Calculated properties

rev-vdW-DF2 run on dissociation of adsorbed SiHI3 into SiHI2* and I* on Si-terminated TaSi2(10-12) finished: Si-I bond length in the transition state (breaking bond) = 2.68 angstrom, absolute value of the transition-state imaginary frequency, frozen slab = 42 cm⁻¹, q_ads(TS), net Bader charge = -0.18 e, ZPE correction to E_a,fwd = 0.00 eV
rev-vdW-DF2 run on dissociation of adsorbed SiCl2I into SiCl2* and I* on Si-terminated Mo3Si(110) finished: Si-I bond length in the transition state (breaking bond) = 3.21 angstrom, absolute value of the transition-state imaginary frequency, frozen slab = 59 cm⁻¹, q_ads(TS), net Bader charge = -0.51 e, ZPE correction to E_a,fwd = -0.01 eV
rev-vdW-DF2 run on loss of one I atom from adsorbed SiBr2I2 to the surface, forming SiBr2I* and I*, on Si-terminated TiSi2 (C54) (111) finished: Si-I bond length in the transition state (breaking bond) = 2.66 angstrom, absolute value of the transition-state imaginary frequency, frozen slab = 19 cm⁻¹, q_ads(TS), net Bader charge = -0.33 e, ZPE correction to E_a,fwd = -0.02 eV
rev-vdW-DF2 run on the reaction SiHI3* → SiHI2* + I* on Ni/Si-terminated NiSi(111) (remark: the saddle is mainly another motion than the bond's breaking; further bonds break past the saddle) finished: Si-I bond length in the transition state (breaking bond) = 2.60 angstrom, absolute value of the transition-state imaginary frequency, frozen slab = 87 cm⁻¹, q_ads(TS), net Bader charge = -0.10 e, ZPE correction to E_a,fwd = -0.01 eV
rev-vdW-DF2 run on the reaction SiH2I2* → SiH2I* + I* on Si-terminated PtSi(011) (axes b < a < c) finished: Si-I bond length in the transition state (breaking bond) = 2.72 angstrom, absolute value of the transition-state imaginary frequency, frozen slab = 106 cm⁻¹, q_ads(TS), net Bader charge = 0.03 e, ZPE correction to E_a,fwd = -0.04 eV
rev-vdW-DF2 run on bond scission in SiCl2I* yielding SiCl2* + I* on hexagonal MoSi2(10-11) terminated by Si atoms (remark: the surface itself rearranges) finished: Si-I bond length in the transition state (breaking bond) = 3.04 angstrom, absolute value of the transition-state imaginary frequency, frozen slab = 118 cm⁻¹, q_ads(TS), net Bader charge = -0.45 e, ZPE correction to E_a,fwd = -0.01 eV
rev-vdW-DF2 run on dissociation of adsorbed SiHI3 into SiHI2* and I* on Si-terminated CoSi2(111) finished: Si-I bond length in the transition state (breaking bond) = 2.79 angstrom, absolute value of the transition-state imaginary frequency, frozen slab = 57 cm⁻¹, q_ads(TS), net Bader charge = -0.10 e, ZPE correction to E_a,fwd = -0.03 eV
rev-vdW-DF2 run on the reaction SiI2N(C(CH3)(NCH3))(CH3)* → SiIN(C(CH3)(NCH3))(CH3)* + I* on Co/Si-terminated CoSi(100) (remark: the saddle has no imaginary mode on a rigid slab) finished: Si-I bond length in the transition state (breaking bond) = 3.03 angstrom, q_ads(TS), net Bader charge = -0.65 e, ZPE correction to E_a,fwd = -0.02 eV
rev-vdW-DF2 run on the reaction cyclo[CH(SiI3)CHCHCHCH]* → cyclo[CH(SiI2)CHCHCHCH]* + I* on Ni-terminated δ-Ni2Si(100) (axes b < a < c) finished: Si-I bond length in the transition state (breaking bond) = 2.79 angstrom, absolute value of the transition-state imaginary frequency, frozen slab = 24 cm⁻¹, q_ads(TS), net Bader charge = -0.39 e, ZPE correction to E_a,fwd = -0.01 eV
rev-vdW-DF2 run on SiFI2(ads) → SiFI(ads) + I(ads) on Si-terminated tetragonal WSi2(112) (remark: the surface itself rearranges) finished: Si-I bond length in the transition state (breaking bond) = 3.01 angstrom, absolute value of the transition-state imaginary frequency, frozen slab = 13 cm⁻¹, q_ads(TS), net Bader charge = -0.43 e, ZPE correction to E_a,fwd = -0.01 eV
rev-vdW-DF2 run on SiCl2I2* ⟶ SiCl2I* + I* at the Si-terminated (011) facet of RhSi (MnP structure type, lattice constants b < a < c) finished: Si-I bond length in the transition state (breaking bond) = 2.72 angstrom, absolute value of the transition-state imaginary frequency, frozen slab = 36 cm⁻¹, q_ads(TS), net Bader charge = -0.19 e, ZPE correction to E_a,fwd = -0.02 eV
rev-vdW-DF2 run on dissociation of adsorbed SiFI2 into SiFI* and I* on Si-terminated NiSi2(111) finished: Si-I bond length in the transition state (breaking bond) = 2.81 angstrom, absolute value of the transition-state imaginary frequency, frozen slab = 50 cm⁻¹, q_ads(TS), net Bader charge = -0.25 e, ZPE correction to E_a,fwd = -0.02 eV